First-principles data

crystal  symmetry  method  ⟨dNN⟩ (O site, 2-fold coordination) [Å]
BaAu2SnO2Se2  C2, No. 5  hybrid DFT (HSE06)  2.018
In2AlGaO4  C2, No. 5  DFT (PBEsol)  1.843